At the r2SCAN meta-GGA level, a Zn atom (neighbours O at 1.88 and 1.98 Å; H at 1.69 Å; nearest metal In at 2.66 Å; 1.69 Å from the defect) at an O vacancy holding one H (charge -1; as H on metal; the missing O was bonded to 2 In and 1 Zn; nearest metals Zn at 1.8 Å, In at 2.3 Å, In at 2.3 Å, Ga at 3.2 Å and Ga at 3.7 Å) in amorphous InGaZnO4 of low density (4.75 g/cm³) (remark: not checked against measurements; a learned potential made the glass; metals trap two of the electrons, and in HSE06 such forms are almost never as stable as charge +1; without the cell's charged background, about 0.2 eV higher per unit of positive charge; with the core hole its sign may differ) shows an initial-state Zn 1s binding energy relative to the average for zinc in the defect-free film of 1.01 eV and an initial-state Zn 1s core-level binding energy shift relative to the same atom in the defect-free structure of 0.47 eV. At the r2SCAN meta-GGA level, a Zn atom (bonded to 2 O and 1 H; to 4 O without the defect; 1.48 Å from the defect) at an O vacancy holding one H (charge -1; as H on metal; the missing O was bonded to 1 In and 3 Zn; nearest metals Zn at 1.5 Å, Zn at 1.8 Å, In at 2.0 Å, Zn at 2.5 Å and Zn at 3.1 Å) in amorphous indium zinc oxide with an atomic In:Zn ratio of 1:3 (remark: not checked against measurements; a learned potential made the glass; it may ionize in a larger cell; metals trap two of the electrons, and in HSE06 such forms are almost never as stable as charge +1; without the cell's charged background, about 0.2 eV higher per unit of positive charge; with the core hole its sign may differ) shows an initial-state Zn 1s binding energy relative to the average for zinc in the defect-free film of 1.16 eV and an initial-state Zn 1s core-level binding energy shift relative to the same atom in the defect-free structure of 0.82 eV.